DFT results

Task: estimate the r²SCAN result for Cu5Pt4Rh in P-1.
Answer: nearest neighbours (Pt–Cu) 2.61 Å and nearest neighbours (Rh–Cu) 2.65 Å

Task: estimate the r2SCAN+U result for Ba2GaUO6 in Fm-3m.
Answer: nearest neighbours (Ga–O) 2.02 Å, nearest neighbours (U–O) 2.15 Å and nearest neighbours (Ba–O) 2.95 Å

Task: estimate the r²SCAN result for In2CuSeS3 in P1.
Answer: nearest neighbours (Cu–S) 2.27 Å, nearest neighbours (Cu–Se) 2.42 Å and nearest neighbours (In–S) 2.48 Å

Task: estimate the r²SCAN result for HfMnRu2 in Fm-3m.
Answer: nearest neighbours (Hf–Ru) 2.71 Å and nearest neighbours (Mn–Ru) 2.71 Å